Computed values

| Formula | Space group | Case | Theory | Mean isomer shift δ with respect to CaSnO₃ or SnO₂ [mm/s] |
|---|---|---|---|---|
| Ba₂Au₃Sn₄Ge | P4̄m2, #115 | 119Sn Mössbauer resonance | DFT (r2SCAN) | 2.11 |
| Ca₃PdSn₃ | C2/m, #12 | 119Sn Mössbauer resonance | DFT (r2SCAN) | 1.94 |
| YBiSn₂O₇ | Imma, #74 | 119Sn Mössbauer resonance | DFT (r2SCAN) | 0.12 |
| CaIn₂Sn₆ | C2/m, #12 | 119Sn Mössbauer resonance | DFT (r2SCAN) | 2.60 |
| Sc₆Ni₂Sn | Immm, #71 | 119Sn Mössbauer resonance | DFT (r2SCAN) | 1.73 |
| ScCo6Sn6 | P6/mmm | 119Sn Mössbauer spectrum | DFT (r2SCAN) | 1.68 |
| ordered In₃.₇₅Ga₀.₂₅Sn | P4/mmm, #123 | 119Sn Mössbauer resonance | DFT (r2SCAN) | 2.83 |
| Y₂Ni₄GaSn₃ | P4̄m2, #115 | 119Sn Mössbauer resonance | DFT (r2SCAN) | 1.62 |
| LiSmSn | P6₃mc, #186 | 119Sn Mössbauer resonance | DFT (r2SCAN) | 1.77 |
| Ba₂Pd₄InSn₃ | P4̄m2, #115 | 119Sn Mössbauer resonance | DFT (r2SCAN) | 1.92 |
| La₃AgSn₂ | Pnma, #62 | 119Sn Mössbauer resonance | DFT (r2SCAN) | 1.85 |
| Ni₅RhIn₃Sn₃ | Pmm2, #25 | 119Sn Mössbauer resonance | DFT (r2SCAN) | 1.91 |